DFT results

Mobile electrons in Bi2S3 (bismuth sulfide) (space group R-3c) was studied in r²SCAN + spin-orbit coupling (remark: The undoped crystal's own electrons and holes change the coefficient by 10 μV/K or more up to 10¹⁸ per cm³ at 600 K and up to 10¹⁹ at 900 K, and the second set's often at heavier doping and lower temperature too. Those values, of which some even have their sign reversed, hang on the gap, and on giving electrons and holes the same relaxation time. r2SCAN usually makes a gap too narrow. HSE06 gives these bands a gap of 0.86 eV), where its S at carrier concentration 1e+18 cm⁻³ and T = 900 K equals 103 uV/K, its S at carrier concentration 1e+19 cm⁻³ and T = 900 K equals -368 uV/K, its S at carrier concentration 1e+20 cm⁻³ and T = 900 K equals -335 uV/K and its S at carrier concentration 1e+21 cm⁻³ and T = 900 K equals -141 uV/K.